First-principles data

r2SCAN with semicore states run on amorphous indium gallium zinc oxide with an atomic ratio of In:Ga:Zn = 2:1:3, Ga atom (bonded to 4 O at 1.79 to 1.88 Å), no defects, quench #4 (remark: such values missed their lab check; a learned potential made the glass) finished: quadrupole coupling C_Q of ⁷¹Ga = -14.3 MHz
DD-PBE0 on r2SCAN geometries run on Ti_i in a-SiN:H ([H] = 20 at.%), mean of per-cell minimum-energy sites (remark: not checked against measurements; the glass is a bond-switching model; this method may prefer other sites) finished: transition level above valence band (+1/0) = 3.42 eV
transition-state theory on r2SCAN+rVV10 run on hydroxylated (111) surface of bixbyite-type In2O3, bearing 3.4 bridging OH groups per square nanometre, reaction O-H* + SnBr4 → O-SnBr3* + HBr (first ligand exchange), 1.78 nm² supercell (remark: this method missed its lab check on barriers; a lower path may exist; the products lie above the transition state; the saddle may be that of another motion) finished: log10 of the rate constant of crossing the barrier in s⁻¹ (from an intermediate, 100 °C) = -10.4, log10 of the rate constant of crossing the barrier in s⁻¹ (from an intermediate, 200 °C) = -5.4, log10 of the rate constant of crossing the barrier in s⁻¹ (from an intermediate, 300 °C) = -2.1, log10 of the rate constant of crossing the barrier in s⁻¹ (from an intermediate, 400 °C) = 0.2
HSE06 on r2SCAN geometries run on amorphous indium gallium zinc oxide with an atomic ratio of In:Ga:Zn = 2:3:1, Ga atom (bonded to 4 O; 3.11 Å from the defect) at interstitial H (charge -1; as H on metal; nearest metals Ga at 1.5 Å, Ga at 2.4 Å, Ga at 2.8 Å, Ga at 3.1 Å and Ga at 3.3 Å) (remark: such values missed their lab check; a learned potential made the glass; usually not the lowest form at this charge; includes a lasting rearrangement of the glass) finished: quadrupole coupling C_Q of ⁷¹Ga = -20.1 MHz
ωB97X-D3(BJ) run on reactant complex (RC) of Sn(N(CH3)2)4 + HCOOH → Sn(N(CH3)2)3(HCOO) + HN(CH3)2, a gas-phase protolysis, spin-zero state finished: H-N distance (bond that the reaction forms) = 1.59 Å, H-N Mayer bond order (bond that the reaction forms) = 0.15
r2SCAN+rVV10 run on fluorinated α-Al2O3(0001), with 10.2 F per nm², ligand transfer F* + Sn(acac)2 → acac* + SnF(acac), which hands acac to a top Al atom (originally bonded to 2 O and 2 F), 1.37 nm² cell (remark: the saddle covers only part of the step; the saddle may be that of another motion; the starting site has a lower form) finished: zero-point correction to the activation barrier (from the adsorbed state) = -0.01 eV, zero-point correction to the transition-state energy (relative to the separated reactants) = -0.01 eV
r2SCAN+rVV10 run on hydroxylated monoclinic ZrO2(001), with 7.5 bridging OH per nm², etch step *Zr + *OH + HF(g) + HF(g) → *Zr-F + HF(g) + H2O(g) (HF turning OH into H2O, with a second HF as the proton's relay), 1.07 nm² cell (remark: not checked against measurements) finished: co-adsorption energy of both molecules before reaction (negative if bound) = -1.45 eV, reaction energy (from the separated reactants to the separated products) = 0.18 eV, reaction energy (from the separated reactants to the separated products, at the best site found) = -0.49 eV, reaction energy (from the separated reactants to the adsorbed products, before desorption) = -1.86 eV
r2SCAN-D4/SMD//B3LYP-D4 with no outer waters and a literature proton hydration energy run on aqueous-phase conversion of [Ca(H3SiO4)(H2O)6]⁺ to [Ca(H2SiO4)(H2O)6] with release of H⁺, ligand, in any protonation state: silicate (remark: the same calculation in ωB97M-V/SMD missed its lab check; the method's mean absolute error on like measurements is 4.0 log units) finished: pKa at 25 °C = 13.4
BEEF-vdW on rev-vdW-DF2 geometries run on rutile TiO2, clean (110) surface, ordered monolayer of the carboxylic acid C9H18O2 (R-COOH → RCOO* + H*, R = octyl, H* on a surface anion) (remark: this kind of calculation missed its lab check; sensitive to the slab's thickness; at one density or more, not every molecule is bonded to the surface; at one density or more, protons moved, so the layer isn't quite the equation's product) finished: packing density with the lowest energy per molecule (out of 2.61, 3.49 and 5.23) = 2.61 molecules/nm²
r2SCAN+rVV10 run on Si(100)-(2×1):I with one I per dimer atom, etch step (*Si)2(*SiI)SiI + H2O(g) → (*Si)2(*SiI)Si(OH) + HI(g) (H2O replacing I), cell area 1.18 nm² (remark: includes the strain of a crowded layer) finished: Si-O distance at the transition state (a bond that the reaction forms) = 1.83 Å, I-H distance at the transition state (a bond that the reaction forms) = 2.19 Å, O-H distance at the transition state (a bond that the reaction breaks) = 1.03 Å, Si-I distance at the transition state (a bond that the reaction breaks) = 3.14 Å
HSE06 on r2SCAN geometries run on amorphous indium gallium zinc oxide with an atomic ratio of In:Ga:Zn = 3:1:2, In atom (bonded to 6 O; 3.85 Å from the defect) at an O vacancy holding one H (charge -1; as H on metal; the missing O was bonded to 1 In and 3 Zn; nearest metals Zn at 1.7 Å, Zn at 1.9 Å, In at 2.0 Å, Zn at 2.1 Å and Zn at 3.3 Å) (remark: such values missed their lab check, which had only other elements; a learned potential made the glass; it may ionize in a larger cell; metals trap two of the electrons, and in HSE06 such forms are almost never as stable as charge +1) finished: quadrupole coupling C_Q of ¹¹⁵In = 186 MHz
ωB97M-V//ωB97X-D3(BJ) run on gas-phase dissociative ionization of Co(CO)(NO)(py) forming pyridine⁺ and neutral Co(CO)(NO) plus 2 e⁻, py: pyridine (remark: not checked against measurements; spin-contaminated) finished: thermochemical threshold energy at 0 K = 10.39 eV
HSE06 at r2SCAN's lattice run on wurtzite GaN (P63mc), S on N's site next to Sc on Ga's site, charge +1, C3v symmetry, local vibrational mode: the highest of 2, 2-fold degenerate, in a phonon gap (remark: its lab check passed, but had no case like this) finished: harmonic wavenumber = 396 cm-1
optB86b-vdW run on 180°-rotated stack of CdI2-type monolayer ZnCl2 on monolayer PtS2 with AbC BaC registry, atomic planes listed from the bottom, A/B/C for anions, layers strained to share one in-plane unit cell (remark: not checked against measurements) finished: valence band maximum relative to the vacuum above = -6.360 eV, conduction band minimum relative to the vacuum above = -4.607 eV
HSE06 ΔSCF on r2SCAN geometries run on cubic Y2O3 (#206), complex formed by interstitial O and Y-site Hf, charge +1, on the Y site with 6 O at 2.25 to 2.33 Å, atom: Hf with 7 O at 2.10 to 2.19 Å, part of the defect (remark: such values missed their lab check, which had only other elements; the frozen core may make Hf's shifts 10 to 20% too large) finished: core-level Hf 4f binding-energy shift (relative to Hf on Y's site at charge +1) = -0.10 eV
r2SCAN on HSE06 geometries run on α-Ge, S-vacancy complex, at the measured lattice, charge +1, spin 1/2, about Cs symmetry, nucleus: Ge with 4 Ge at 2.45 to 2.46 Å, 4.16 Å from the atom with the most spin (remark: probably depends on the cell's size; sensitive to the k-mesh; rough, as it's sensitive to the k-mesh; the isotropic part lacks core polarization) finished: isotropic ⁷³Ge hyperfine coupling a = -6.64 MHz, axial ⁷³Ge hyperfine coupling b (A∥ = a + 2b) = -2.17 MHz